{"compound": "Ni3Al2O6", "space_group": "Pnnm", "method": "r²SCAN", "theoretical lowest unoccupied minus highest occupied band energy on the Brillouin-zone sampling grid (can exceed the band gap, 0 if smaller than 0.1 eV) [eV]": 1.29}
{"compound": "MnGa4O7", "space_group": "Cmcm", "method": "PBE+U", "theoretical lowest unoccupied minus highest occupied band energy on the Brillouin-zone sampling grid (can exceed the band gap, 0 if smaller than 0.1 eV) [eV]": 1.21}
{"compound": "Rb2Fe4Zn2O7", "space_group": "P42/mnm", "method": "r²SCAN", "theoretical lowest unoccupied minus highest occupied band energy on the Brillouin-zone sampling grid (can exceed the band gap, 0 if smaller than 0.1 eV) [eV]": 0.44}
{"compound": "Mg4InFeO7", "space_group": "P63/mmc", "method": "PBE+U", "theoretical lowest unoccupied minus highest occupied band energy on the Brillouin-zone sampling grid (can exceed the band gap, 0 if smaller than 0.1 eV) [eV]": 0.80}
{"compound": "β-AgVO3", "space_group": "Cm", "method": "r²SCAN", "theoretical lowest unoccupied minus highest occupied band energy on the Brillouin-zone sampling grid (can exceed the band gap, 0 if smaller than 0.1 eV) [eV]": 1.51}
{"compound": "Cr7CdO12", "space_group": "Im-3", "method": "PBE+U", "theoretical lowest unoccupied minus highest occupied band energy on the Brillouin-zone sampling grid (can exceed the band gap, 0 if smaller than 0.1 eV) [eV]": 0.00}
{"compound": "Cu3CrF6", "space_group": "I4/mmm", "method": "PBE+U", "theoretical lowest unoccupied minus highest occupied band energy on the Brillouin-zone sampling grid (can exceed the band gap, 0 if smaller than 0.1 eV) [eV]": 0.00}
{"compound": "BaCr2Si2O8", "space_group": "P-3m1", "method": "r²SCAN", "theoretical lowest unoccupied minus highest occupied band energy on the Brillouin-zone sampling grid (can exceed the band gap, 0 if smaller than 0.1 eV) [eV]": 1.39}
{"compound": "BaGdCl5", "space_group": "C2/c", "method": "PBE+U", "theoretical lowest unoccupied minus highest occupied band energy on the Brillouin-zone sampling grid (can exceed the band gap, 0 if smaller than 0.1 eV) [eV]": 3.93}
{"compound": "KMn11O17", "space_group": "R3m", "method": "r²SCAN", "theoretical lowest unoccupied minus highest occupied band energy on the Brillouin-zone sampling grid (can exceed the band gap, 0 if smaller than 0.1 eV) [eV]": 0.00}
{"compound": "chromium niobate", "space_group": "I41md", "method": "PBE+U", "theoretical lowest unoccupied minus highest occupied band energy on the Brillouin-zone sampling grid (can exceed the band gap, 0 if smaller than 0.1 eV) [eV]": 2.10}
{"compound": "Li2Fe3AsO8", "space_group": "R-3m", "method": "PBE+U", "theoretical lowest unoccupied minus highest occupied band energy on the Brillouin-zone sampling grid (can exceed the band gap, 0 if smaller than 0.1 eV) [eV]": 1.21}
{"compound": "Tm4Ni3Ga16", "space_group": "P4/mmm", "method": "PBE", "remark": "4f levels left out", "theoretical lowest unoccupied minus highest occupied band energy on the Brillouin-zone sampling grid (can exceed the band gap, 0 if smaller than 0.1 eV) [eV]": 0.00}
{"compound": "La11Mn4In5Ga4", "space_group": "Cmmm", "method": "PBE", "theoretical lowest unoccupied minus highest occupied band energy on the Brillouin-zone sampling grid (can exceed the band gap, 0 if smaller than 0.1 eV) [eV]": 0.00}
{"compound": "inverse spinel nickel cobaltite", "space_group": "Imma", "method": "r²SCAN", "theoretical lowest unoccupied minus highest occupied band energy on the Brillouin-zone sampling grid (can exceed the band gap, 0 if smaller than 0.1 eV) [eV]": 0.00}
{"compound": "Cs3V2O2F7", "space_group": "C2/c", "method": "r²SCAN", "theoretical lowest unoccupied minus highest occupied band energy on the Brillouin-zone sampling grid (can exceed the band gap, 0 if smaller than 0.1 eV) [eV]": 1.76}
{"compound": "K2Cr9O19", "space_group": "C2/m", "method": "PBE+U", "theoretical lowest unoccupied minus highest occupied band energy on the Brillouin-zone sampling grid (can exceed the band gap, 0 if smaller than 0.1 eV) [eV]": 0.00}
{"compound": "Sr2RhVO6", "space_group": "Fm-3m", "method": "r²SCAN", "theoretical lowest unoccupied minus highest occupied band energy on the Brillouin-zone sampling grid (can exceed the band gap, 0 if smaller than 0.1 eV) [eV]": 0.53}
{"compound": "CaMn2F10", "space_group": "C2", "method": "PBE+U", "theoretical lowest unoccupied minus highest occupied band energy on the Brillouin-zone sampling grid (can exceed the band gap, 0 if smaller than 0.1 eV) [eV]": 1.15}
{"compound": "Na2Ni3NbO8", "space_group": "R-3m", "method": "PBE+U", "theoretical lowest unoccupied minus highest occupied band energy on the Brillouin-zone sampling grid (can exceed the band gap, 0 if smaller than 0.1 eV) [eV]": 0.00}
{"compound": "Mg2Cr3O8", "space_group": "P63mc", "method": "PBE+U", "theoretical lowest unoccupied minus highest occupied band energy on the Brillouin-zone sampling grid (can exceed the band gap, 0 if smaller than 0.1 eV) [eV]": 0.99}
{"compound": "Ho5Co21B4", "space_group": "P6/mmm", "method": "PBE", "remark": "4f levels left out", "theoretical lowest unoccupied minus highest occupied band energy on the Brillouin-zone sampling grid (can exceed the band gap, 0 if smaller than 0.1 eV) [eV]": 0.00}
{"compound": "CsZnVO4", "space_group": "Pna21", "method": "r²SCAN", "theoretical lowest unoccupied minus highest occupied band energy on the Brillouin-zone sampling grid (can exceed the band gap, 0 if smaller than 0.1 eV) [eV]": 3.74}
{"compound": "MgNi3CuP10", "space_group": "R3m", "method": "PBE", "theoretical lowest unoccupied minus highest occupied band energy on the Brillouin-zone sampling grid (can exceed the band gap, 0 if smaller than 0.1 eV) [eV]": 0.00}
{"compound": "Y4Fe9Ge5", "space_group": "R3m", "method": "PBE", "theoretical lowest unoccupied minus highest occupied band energy on the Brillouin-zone sampling grid (can exceed the band gap, 0 if smaller than 0.1 eV) [eV]": 0.00}
{"compound": "LiMnInF6", "space_group": "P321", "method": "PBE+U", "theoretical lowest unoccupied minus highest occupied band energy on the Brillouin-zone sampling grid (can exceed the band gap, 0 if smaller than 0.1 eV) [eV]": 2.93}
{"compound": "Rb2NiAs2O7", "space_group": "P21212", "method": "r²SCAN", "theoretical lowest unoccupied minus highest occupied band energy on the Brillouin-zone sampling grid (can exceed the band gap, 0 if smaller than 0.1 eV) [eV]": 1.96}
{"compound": "KCoV2O7", "space_group": "P2/c", "method": "PBE+U", "theoretical lowest unoccupied minus highest occupied band energy on the Brillouin-zone sampling grid (can exceed the band gap, 0 if smaller than 0.1 eV) [eV]": 1.91}
{"compound": "Na6Ti2MnF18", "space_group": "P-3m1", "method": "r²SCAN", "theoretical lowest unoccupied minus highest occupied band energy on the Brillouin-zone sampling grid (can exceed the band gap, 0 if smaller than 0.1 eV) [eV]": 3.44}
{"compound": "Ba4FeTaO8", "space_group": "Cmmm", "method": "r²SCAN", "theoretical lowest unoccupied minus highest occupied band energy on the Brillouin-zone sampling grid (can exceed the band gap, 0 if smaller than 0.1 eV) [eV]": 1.34}